Computed values

orthorhombic Sb2Se3 in #62, palladium interstitial (Pd_i) by r2SCAN+rVV10 with HSE06 band edges (remark: a lower state may be missing) → zero-phonon energy for hole capture at a centre of charge -2 0.76 eV, Franck-Condon shift d_FC for capture of a hole by a center of charge -2 0.20 eV, mean energy of the phonons coupled to hole capture by a centre of charge -2 14 meV, S (Huang–Rhys, lower bound) for h⁺ capture at q = -2 14.2, classical NMP hole-capture barrier (initial charge state -2) 0.39 eV, PL band width W(300 K) for hole capture by the -2 state 0.24 eV
YAG (Al5Y3O12) in #230, palladium dopant on an aluminum site (Pd_Al), on the 16a site with 6 O neighbours at a mean 1.92 Å by r2SCAN with HSE06 band edges → zero-phonon energy for electron capture at a centre of charge +1 3.21 eV, reorganisation energy λ for electron capture by a centre of charge +1 1.27 eV, avg. phonon energy (e⁻ capture at q = +1) 70 meV, lower-bound estimate of the Huang–Rhys parameter S for electron trapping in charge state +1 18.1, configuration-coordinate crossing-point barrier for electron capture by the +1 charge state 0.75 eV, photoluminescence linewidth at 300 K for recombination of a conduction-band electron with the defect in charge state +1 0.75 eV
2H-MoSe2 in P63/mmc, Be on Mo's site by DD-RSH-CAM → zero-phonon energy for hole capture at a centre of charge -2 1.02 eV, Franck-Condon shift d_FC for capture of a hole by a center of charge -2 0.05 eV, E_em (radiative h⁺ capture, initial charge -2) 0.97 eV, PL band width W(300 K) for hole capture by the -2 state 0.12 eV
MgZn3Se4 in P-43m, Cr on Zn's site, an ordered alloy by DD-RSH-CAM (remark: this method missed its lab check on levels) → zero-phonon energy for electron capture at a centre of charge +1 2.86 eV, reorganisation energy λ for electron capture by a centre of charge +1 0.49 eV, avg. phonon energy (e⁻ capture at q = +1) 26 meV, lower-bound estimate of the Huang–Rhys parameter S for electron trapping in charge state +1 18.7, configuration-coordinate crossing-point barrier for electron capture by the +1 charge state 2.89 eV, PL peak position for radiative electron capture by the +1 charge state 2.37 eV
Al7BN8 in #8, chromium dopant on an aluminum site (Cr_Al), an ordered alloy, on the 4b site with 4 N neighbours at a mean 1.90 Å by DD-RSH-CAM (remark: this method missed its lab check on levels) → zero-phonon energy for electron capture at a centre of charge +1 3.40 eV, reorganisation energy λ for electron capture by a centre of charge +1 1.46 eV, avg. phonon energy (e⁻ capture at q = +1) 83 meV, lower-bound estimate of the Huang–Rhys parameter S for electron trapping in charge state +1 17.6, configuration-coordinate crossing-point barrier for electron capture by the +1 charge state 0.65 eV, PL peak position for radiative electron capture by the +1 charge state 1.94 eV
ordered Mg0.5Zn0.5Se in #115, phosphorus dopant on a zinc site (P_Zn), an ordered alloy by DD-RSH-CAM → zero-phonon energy for hole capture at a centre of charge 0 2.17 eV, Franck-Condon shift d_FC for capture of a hole by a center of charge 0 1.00 eV, mean energy of the phonons coupled to hole capture by a centre of charge 0 17 meV, S (Huang–Rhys, lower bound) for h⁺ capture at q = 0 59.7, classical NMP hole-capture barrier (initial charge state 0) 0.34 eV, E_em (radiative h⁺ capture, initial charge 0) 1.17 eV
ZrSiO4 in #141, cadmium dopant on a zirconium site (Cd_Zr) by DD-RSH-CAM (remark: a charge may not be stable) → zero-phonon energy for electron capture at a centre of charge -1 5.92 eV, reorganisation energy λ for electron capture by a centre of charge -1 1.48 eV, avg. phonon energy (e⁻ capture at q = -1) 76 meV, lower-bound estimate of the Huang–Rhys parameter S for electron trapping in charge state -1 19.4, configuration-coordinate crossing-point barrier for electron capture by the -1 charge state 3.34 eV, PL peak position for radiative electron capture by the -1 charge state 4.44 eV
Si2CN4 in #41, manganese interstitial (Mn_i) by DD-RSH-CAM (remark: a lower state may be missing; this method missed its lab check on levels) → zero-phonon energy for hole capture at a centre of charge +1 3.95 eV, Franck-Condon shift d_FC for capture of a hole by a center of charge +1 2.43 eV, mean energy of the phonons coupled to hole capture by a centre of charge +1 100 meV, S (Huang–Rhys, lower bound) for h⁺ capture at q = +1 24.3, classical NMP hole-capture barrier (initial charge state +1) 0.24 eV, E_em (radiative h⁺ capture, initial charge +1) 1.51 eV
cubic Sc2O3 in Ia-3, interstitial Si by r2SCAN with HSE06 band edges (remark: a lower state may be missing; a charge may not be stable) → zero-phonon energy for hole capture at a centre of charge +1 4.41 eV, Franck-Condon shift d_FC for capture of a hole by a center of charge +1 0.95 eV, mean energy of the phonons coupled to hole capture by a centre of charge +1 67 meV, S (Huang–Rhys, lower bound) for h⁺ capture at q = +1 14.2, classical NMP hole-capture barrier (initial charge state +1) 3.18 eV, PL band width W(300 K) for hole capture by the +1 state 0.64 eV
ordered Mg0.75Cd0.25Te in #215, lead dopant on a cadmium site (Pb_Cd), an ordered alloy by r2SCAN+rVV10 with HSE06 band edges → zero-phonon energy for electron capture at a centre of charge +1 1.92 eV, reorganisation energy λ for electron capture by a centre of charge +1 0.23 eV, avg. phonon energy (e⁻ capture at q = +1) 25 meV, lower-bound estimate of the Huang–Rhys parameter S for electron trapping in charge state +1 9.3, configuration-coordinate crossing-point barrier for electron capture by the +1 charge state 3.14 eV, photoluminescence linewidth at 300 K for recombination of a conduction-band electron with the defect in charge state +1 0.27 eV
zinc-blende BN, gadolinium dopant on a boron site (Gd_B) by DD-RSH-CAM (remark: not converged with the cell's size) → zero-phonon energy for electron capture at a centre of charge +1 5.75 eV, reorganisation energy λ for electron capture by a centre of charge +1 0.72 eV, avg. phonon energy (e⁻ capture at q = +1) 117 meV, configuration-coordinate crossing-point barrier for electron capture by the +1 charge state 8.84 eV, PL peak position for radiative electron capture by the +1 charge state 5.04 eV, photoluminescence linewidth at 300 K for recombination of a conduction-band electron with the defect in charge state +1 0.69 eV
B20 RuSi, platinum interstitial (Pt_i) by r2SCAN with HSE06 band edges (remark: an unsure finite-size correction; a lower state may be missing; a charge may not be stable; this method missed its lab check on levels) → zero-phonon energy for electron capture at a centre of charge +1 0.41 eV